Simulation summary

compound & symmetry & case & method & remark & result \\
\hline
model SiOCH: methylated a-SiO$_{2}$, 2.8 Si-CH$_{3}$ nm⁻², 1.4 OH nm⁻² & - & reaction Ru(tmm)(CO)3 → Ru(tmm)(CO)2* + CO (Ru(tmm)(CO)3 = tricarbonyl(trimethylenemethane)ruthenium) at a full inhibitor layer of HCOOH (bound by HCOOH + OH* → CHO2* + H2O; 1.4 per nm²), simulation cell cross-section 1.45 nm² & HSE06-D3(BJ)//r2SCAN+rVV10 & not checked against measurements; an unconfirmed saddle; one patch of a glass that a learned potential made; the slab may have a lower form & transition-state energy relative to the separated reactants 1.22 eV; surface reaction barrier starting from the adsorbed state 1.79 eV; change in transition-state energy due to the inhibitor (inhibited − uninhibited, most favorable site on each) 0.07 eV \\
H$_{3}$PO$_{4}$-assisted hydrolysis of the Si–O bond in the SiO$_{2}$ cluster model Si(OSiH$_{3}$)$_{3}$-OH in aqueous solution & - & microsolvated by 3 extra waters, 1 mol/L etchant, associative route & PBE0-D3(BJ)/SMD//B3LYP-D4 & this method missed its lab check & effective activation Gibbs energy at 25 °C (maximum rise above the lowest preceding minimum, reactants included) 72.9 kJ/mol; log10 of the pseudo-first-order Eyring rate constant per bond in s⁻¹ at 25 °C and 1 mol/L etchant 0.0 \\
a-Al$_{2}$O$_{3}$ (7.2 OH/nm²) & - & reaction [C2H5O]* + Mo(cht)(CO)3 → [C2H5O]Mo(cht)(CO)2* + CO (Mo(cht)(CO)3 = tricarbonyl(cycloheptatriene)molybdenum) at a full inhibitor layer of ethanol (bound by EtOH + OH* → C2H5O* + H2O; 5.4 per nm²), simulation cell cross-section 1.11 nm² & HSE06-D3(BJ)//r2SCAN+rVV10 & not checked against measurements; a spectator ligand has slipped on or left its metal; an unconfirmed saddle; one patch of a glass that a learned potential made; the slab has a lower form & transition-state energy relative to the separated reactants 1.89 eV; surface reaction barrier starting from the adsorbed state 2.55 eV \\
β-ZrF4(100) & - & reaction ZrBr* + F* + SiBr4(g) → ZrBr2* + SiFBr3(g) at a top Zr atom (originally bonded to 6 F), 1.54 nm² cell & ωB97M-V//r2SCAN+rVV10 & not checked against measurements; a state may be metastable & ΔE$_{uptake}$ of the ligand -0.21 eV \\
Cl adatom layer on the NiSi (010) facet with mixed nickel/silicon termination (axis convention b < a < c) & - & cell cross-section 1.16 nm^2 & rev-vdW-DF2 & - & work function Φ at 0.9 nm⁻² 5.15 eV; average net Bader charge on each adsorbate at 0.9 nm^-2 -0.74 e; work function Φ at 3.5 nm⁻² 5.43 eV; average net Bader charge on each adsorbate at 3.5 nm^-2 -0.72 e; work function Φ at 5.2 nm⁻² 5.50 eV; average net Bader charge on each adsorbate at 5.2 nm^-2 -0.71 e \\
an extra Ga atom in amorphous Al2O3 & - & charge +2, Fermi level at mid-gap, mean over cells' lowest sites & HSE06 on r2SCAN geometries & not checked against measurements; a learned potential made the glass & solution energy referenced to the isolated Ga atom -1.46 eV \\
Ru & P63/mmc & free-standing 1.71 nm thick (0001) film, 8 atomic layers, with 7.9 O atoms/nm² adsorbed in an ordered layer on the top face, 300 K, current along [1-100] & RPBE on rescaled r2SCAN geometries & not checked against measurements & ballistic Landauer conductance per width 28.3 G₀/nm; ballistic electrical conductance divided by cross-section area 1.27 ×10¹⁵ S/m²; ratio of ballistic conductance per cross-sectional area to that of the bulk 0.920; conductivity ratio σ/σ$_{bulk}$ assuming equal, constant relaxation times 0.660; ballistic conductance relative to the clean film along the same crystal direction 0.864 \\
gas-phase reaction SiMe2(OMe)2 + H2O → SiMe2(OH)(OMe) + MeOH & - & - & CCSD(T)//PBE0-D3(BJ) & not checked against measurements & reaction enthalpy at 298 K 5.8 kJ/mol \\
isolated H⁰–Sc⁰ atom pair & - & lowest state identified, atoms colliding head-on, vs. initial relative kinetic energy & scalar-relativistic CCSD(T) & not checked against measurements & minimum internuclear distance at a collision energy of 1 eV 1.183 Å; minimum internuclear distance at a collision energy of 3 eV 1.078 Å; minimum internuclear distance at a collision energy of 10 eV 0.874 Å; minimum internuclear distance at a collision energy of 30 eV 0.652 Å; minimum internuclear distance at a collision energy of 100 eV 0.4401 Å; minimum internuclear distance at a collision energy of 300 eV 0.2757 Å \\
GaN(0001), with OH on three in four of the top Ga atoms and H2O on the rest & - & reaction O-H* + MoO2Cl2 → O-MoO2Cl* + HCl (first ligand exchange), periodic surface cell, 1.05 nm² & transition-state theory on rev-vdW-DF2//r2SCAN+rVV10 & r2SCAN+rVV10 missed its lab check on barriers; a higher saddle may lie on the way; a lower path may exist; other bonds change too; the polar slab has an unscreened field & common logarithm of the barrier-crossing frequency per free site, in s⁻¹, from the gas at 1 Torr and 100 °C -8.1; common logarithm of the barrier-crossing frequency per free site, in s⁻¹, from the gas at 1 Torr and 200 °C -6.5; common logarithm of the barrier-crossing frequency per free site, in s⁻¹, from the gas at 1 Torr and 300 °C -5.4; common logarithm of the barrier-crossing frequency per free site, in s⁻¹, from the gas at 1 Torr and 400 °C -4.6; log10(k/s⁻¹) from the adsorbed state at 100 °C -6.4; log10(k/s⁻¹) from the adsorbed state at 200 °C -2.2 \\
Si(100)-(2×1), with one F on each dimer atom & - & etch step (*Si)2(*SiF)SiF + CF2(g) → (*Si)2SiF-CF2-*SiF (CF2 inserting into the Si-Si dimer bond), 1.18 nm² cell & transition-state theory on HSE06-D3(BJ)//r2SCAN+rVV10 & r2SCAN+rVV10 missed its lab check on barriers; a barrierless path may exist & log10 of the elementary-step rate per free surface site in s⁻¹ from the gas at p = 1 Torr and T = 25 °C 0.6; log10 of the elementary-step rate per free surface site in s⁻¹ from the gas at p = 1 Torr and T = 250 °C 1.1; log10 of the elementary-step rate per free surface site in s⁻¹ from the gas at p = 1 Torr and T = 600 °C 1.5; log10(k/s⁻¹) for barrier crossing from the adsorbed state at 25 °C 7.8; log10(k/s⁻¹) for barrier crossing from the adsorbed state at 250 °C 9.8 \\
amorphous indium gallium zinc oxide with an atomic ratio of In:Ga:Zn = 1:4:1 & - & H atom (neighbours Ga at 1.74 Å (which has 4 O), Ga at 1.81 Å (4 O); nearest O at 2.44 and 2.44 Å) at an O vacancy holding one H (charge 0; as H on metal; the missing O was bonded to 3 Ga; nearest metals Ga at 1.8 Å, Ga at 2.0 Å, Ga at 2.3 Å, In at 2.9 Å and Zn at 3.1 Å) & HSE06 on r2SCAN geometries & a learned potential made the glass; the structure isn't a minimum in HSE06; this form is never the stable one in HSE06 & s-channel spin population in the atom's projector augmented-wave sphere 0.003 electrons \\
amorphous In-Zn oxide (In:Zn = 1:1) & - & O atom (neighbours Zn at 1.92 Å (which has 4 O), Zn at 2.02 Å (4 O), In at 2.13 Å (6 O), Zn at 2.45 Å (5 O); 2.28 Å from the defect) at an O vacancy (charge 0; the missing O was bonded to 1 In and 3 Zn; nearest metals In at 1.5 Å, Zn at 1.7 Å, Zn at 2.4 Å, Zn at 2.4 Å and In at 3.4 Å), 1 eV broadening, energy scale calibrated to ZnO's measured peak & r2SCAN with half a core hole & not checked against measurements; a learned potential made the glass & X-ray absorption cross-section σ at O K-edge peak 1 of 3 1.22 Mb; O K-edge XAS intensity at the top of peak 2 of 3 (as a cross section) 0.90 Mb; O K-edge XANES peak cross-section (peak 3 of 3) 0.45 Mb \\
second intermediate in the aqueous cleavage of the Si-Si bond of SiH3-SiH3 (a cluster model of silicon) by water (helped by ethylenediamine) & - & 3 further explicit waters, etchant at 1 mol/L, associative path; at this point: with the bond broken and a new group on the center & B3LYP-D4/C-PCM & - & Si-Si bond distance (bond to the leaving group) 7.816 Å; interatomic distance between Si and O in the new bond 1.646 Å; angle between the newly bound group and the leaving group at the reaction center 3 deg \\
a-GaZnO (Ga:Zn = 5:1) & - & O atom (neighbours Ga at 1.87 Å (which has 5 O), Zn at 1.87 Å (4 O), Ga at 1.88 Å (3 O); 3.17 Å from the defect) at an O vacancy (charge +1; the missing O was bonded to 3 Ga; nearest metals Ga at 2.0 Å, Ga at 2.4 Å, Ga at 2.5 Å, Ga at 3.1 Å and Zn at 3.5 Å) & HSE06 on r2SCAN geometries & a learned potential made the glass; this form is never the stable one in HSE06 & s-channel spin population in the atom's projector augmented-wave sphere 0.007 electrons; p contribution to the atom's net spin in its projector augmented-wave (PAW) sphere 0.066 electrons \\
polar orthorhombic (Pca21) ZrO$_{2}$ with Y on 6.25% of the cation sites and compensating vacancies on 1.56% of the O sites & - & film orientation (001), biaxial strain -3%, alloy model: one Zr$_{30}$Y$_{2}$O$_{63}$ SQS, domain state: single, tensor axes: 1 = long axis, 3 = P direction from the fluorite reference & DFT-PBEsol & not checked against measurements & piezoelectric constant e$_{31}$ -0.01 C m⁻²; piezoelectric constant e$_{32}$ -2.09 C m⁻²; piezoelectric constant e$_{15}$ 0.11 C m⁻²; piezoelectric constant e$_{24}$ 0.96 C m⁻² \\